We ran r²SCAN on ordered Cd$_{0.8}$Zn$_{0.2}$Se (R3m) and found that its LTC in the direction of easiest heat flow at room temperature from the phonon Boltzmann equation at the r2SCAN level is 4.42 W/m·K.

We ran r²SCAN on Ho4BBr5 (C2/m) and found that its unscreened plasma frequency ω$_p$ from the r²SCAN functional is 2.17 eV, its line resistivity at 8 nm linewidth and 300 K (square cross-section, r2SCAN) is 52.0 μΩ-cm, its Ziman resistivity ρ$_e$-ph at T = 77 K is 19.91 μΩ-cm, its Drude relaxation time at room temperature (r2SCAN) is 10.6 fs, its temperature coefficient of resistivity (TCR) due to electron-phonon scattering at room temperature, calculated with r2SCAN is 0.359 % per K and its maximum-to-minimum directional resistivity ratio from the r²SCAN functional is 14.38.

When Ca$_3$Pd$_2$Zn$_9$ (Immm) is calculated with r²SCAN, the 300 K resistivity of 8-nm-wide square nanowires from r2SCAN, corrected for spin-orbit interaction where applicable is 28.3 μΩ-cm, the Drude relaxation time at room temperature (r2SCAN, with any spin-orbit correction) is 9.0 fs, the electrical resistivity due to phonon scattering at 77 K in the Ziman approximation, using r2SCAN with any correction for spin-orbit interaction is 4.37 μΩ-cm, the ω$_p$ (r2SCAN + SOC correction, if any) is 4.85 eV, the d ln ρ$_e$-ph/dT at room temperature (r2SCAN, SOC-corrected where applicable) is 0.350 % per K and the resistivity anisotropy ρ$_{max}$/ρ$_{min}$ is 1.83.

We ran HSE06 on CuZnAuSiTe$_4$ (I-4) and found that its computed energy gap is 0.8 eV.

When CdGaAsS (R3m) is calculated with HSE06, the computed lowest direct bandgap is 1.35 eV, the bandgap calculated with spin–orbit coupling (SOC) is 1.25 eV, the density is 4.99 g cm⁻³ and the energy relative to competing phases is 13 meV/atom.

When Co2Si3 (P63/mmc) is calculated with r²SCAN, the root mean square Fermi velocity is 5.94 10⁵ m/s, the ω$_p$,a is 5.84 eV, the ω$_p$ (E ∥ b) is 5.84 eV and the plasma frequency for light polarized along c is 3.60 eV.

We ran r²SCAN on the (010) surface of TlCuZrS3 (Cmcm) and found that its ionisation energy is 4.0 eV.

When Mn$_3$Fe$_{13}$ (Amm2) is calculated with r²SCAN, the shear modulus of elasticity is 64 GPa and the Young's modulus (Y) is 165 GPa.

We ran r²SCAN on UZrC2 (R-3m) and found that its largest site-resolved magnetic moment is 0.84 μ_B, its μ$_{0M}$ is 0.00 T, its magnitude of the spin polarization at the Fermi level is 0.00 % and its energy advantage of parallel spin alignment over the best alternative arrangement is -21 meV per magnetic atom.

We ran r2SCAN+rVV10 on NbV3O10 (P-4m2) and found that its density is 3.76 g cm⁻³, its energy relative to competing phases is 91 meV/atom and its cohesive energy E$_c$ is 6.08 eV per atom.

We ran self-consistent phonons (a learned potential corrected by r2SCAN, on DFT's structure as the potential relaxed it when warm) on Ti5TaC6 (C2/m) (temperature: 300) and found that its lowest static phonon frequency in the supercell at room temperature (SCPH, r2SCAN-corrected potential) is 105 cm⁻¹, its SCPH static frequency of the lowest cell-doubling phonon at room temperature with an r2SCAN-corrected MLIP is 118 cm⁻¹, its static frequency of the lowest-lying zone-centre optic mode at room temperature by SCPH with an interatomic potential corrected to the r2SCAN level is 187 cm⁻¹, its anharmonicity measure σ including zero-point motion at room temperature from SCPH with an r2SCAN-corrected potential is 0.13, its volume at room temperature from SCPH with an r2SCAN-corrected machine-learned potential is 10.41 Å³/atom and its vibrational free energy at room temperature from SCPH with an r2SCAN-corrected potential is 64.8 meV/atom.

When HfTeSe (P3m1) is calculated with r2SCAN+rVV10, from the Fermi surface, the average Drude plasma frequency is 0.30 eV.

We ran strained cells' stresses (r2SCAN+rVV10) on ordered InSb$_{0.5}$P$_{0.5}$ (I-42d) and found that its P-wave modulus M as provided to AMSET is 94 GPa.

When Nd$_2$MgGe$_2$ (P4/mbm) is calculated with r²SCAN, the density is 6.22 g cm⁻³, the energy relative to competing phases is -30 meV/atom and the total density of states (TDOS) at E$_F$ is 0.33 per eV per atom.

We ran r²SCAN on In6ReO12 (R-3) and found that its cell volume per atom is 12 Å³/atom.

We ran r2SCAN+U on Ni$_5$O$_8$ (R-3m) (remark: without scattering by spins) and found that its r2SCAN+U phonon thermal conductivity in the a direction at room temperature from Boltzmann transport theory is 39.07 W/m·K, its lattice contribution to the thermal conductivity along b at room temperature (Peierls–Boltzmann equation, r2SCAN with a Hubbard U correction) is 39.07 W/m·K, its κ$_L$ along c at room temperature (r2SCAN+U, phonon BTE) is 12.61 W/m·K, its r2SCAN+U Boltzmann-transport lattice thermal conductivity κ$_l$ along the highest-κ direction at room temperature is 39.07 W/m·K and its average lattice thermal conductivity of the isotopically pure crystal at room temperature (BTE, r2SCAN+U) is 31.38 W/m·K.

When Y$_2$Mn$_2$O$_7$ (211) (Fd-3m) is calculated with r2SCAN+U, the surface energy per unit area is 2.0 J m-2.

We ran r²SCAN on Ca$_3$ZnO (Pm-3m) and found that its compression modulus is 51 GPa.

We ran r²SCAN on Na$_3$Sn$_5$ (I4/mmm) and found that its density is 5.32 g cm⁻³, its energy relative to competing phases is 94 meV/atom, its cohesive energy E$_c$ is 2.57 eV per atom and its total density of states (TDOS) at E$_F$ is 0.43 per eV per atom.

We ran r2SCAN+rVV10 on TaBe$_2$ (Fd-3m) and found that its shear modulus of elasticity is 136 GPa and its Young's modulus (Y) is 323 GPa.

We ran r2SCAN+U on BaMn2O4 (P21/c) and found that its largest site-resolved magnetic moment is 3.23 μ_B, its μ$_{0M}$ is 0.00 T and its energy advantage of parallel spin alignment over the best alternative arrangement is -79 meV per magnetic atom.

When CaO3 (Aea2) is calculated with HSE06, the computed energy gap is 4.7 eV.

When Zn$_2$Fe$_3$CrO$_8$ (01-12) (R-3m) is calculated with r2SCAN+U, the surface energy per unit area is 1.4 J m-2.

We ran Boltzmann equation in r2SCAN on LaTeF (P63/mmc) and found that its wave-like tunneling fraction of the lattice thermal conductivity at room temperature calculated with r2SCAN is 1.95 %, its κ$_L$,max/κ$_L$,min at room temperature (r2SCAN, BTE) is 1.22, its lowest principal lattice thermal conductivity at room temperature from the phonon Boltzmann equation with r2SCAN force constants is 4.34 W/m·K, its mode-averaged phonon linewidth normalized by frequency at room temperature with the r2SCAN meta-GGA is 1.6 % and its average κ$_L$ at room temperature (BTE, r2SCAN) is 4.66 W/m·K.